First-principles data

DFT (r2SCAN) predicts that the strontium palladium germanide Sr₂Pd₂Ge [C2/c, monoclinic] has an optical dielectric constant (real part, 633 nm) of -1.9 and an ε_2 at 633 nm of 14.
DFT (r2SCAN) gives Zn2Ga6Sn [C2/m] an optical dielectric constant (real part, 633 nm) of -39 and an ε_2 at 633 nm of 33.